Crystal  Symmetry  Theory  Total magnetic moment per atom [μB per atom]
monoclinic CrTi$_{5}$N$_{6}$  C2/m  DFT-r2SCAN  0.0
monoclinic Ti$_{5}$Ga$_{2}$Sn$_{2}$  P2$_{1}$/c  DFT-r2SCAN  0.2
tetragonal MoMnPt$_{6}$  P4/mmm  DFT-r2SCAN  0.7
CoPdPt3  C2/m  DFT-r2SCAN  0.0
monoclinic Rb$_{2}$LaCeSe$_{4}$  P2/m  r2SCAN+rVV10  0.0
monoclinic La$_{2}$CoGa$_{2}$  C2/m  DFT-r2SCAN  0.0
C6H16Cl4CoN2  C2/c  r2SCAN+rVV10  0.1
cubic CoPtZnAl  F-43m  DFT-r2SCAN  0.0
ureyite (NaCrSi$_{2}$O$_{6}$)  -  r2SCAN+U  0.3
orthorhombic W$_{2}$O$_{5}$  Cmmm  r2SCAN+U  0.3
rhombohedral Nb$_{4}$MoSe$_{10}$  R3m  r2SCAN+rVV10  0.2
ScTi4Pt5  P4/mmm  DFT-r2SCAN  0.0
trigonal RbNiCrCl$_{6}$  P312  r2SCAN+U+rVV10  0.1
hexagonal FeB$_{4}$  P6$_{3}$/mmc  DFT-r2SCAN  0.2
Ni5Ru  Cmmm  DFT-r2SCAN  0.9
tetragonal MgMn$_{2}$Pd$_{9}$  P4/mmm  DFT-r2SCAN  0.0